First-principles data

formula; symmetry; method; E_form [eV/atom]
Y₇Th₂C₃N₃F₆; Cm; r2SCAN; -2.4
Ca3YRu4Ge2Si2; P4mm; r2SCAN; -0.7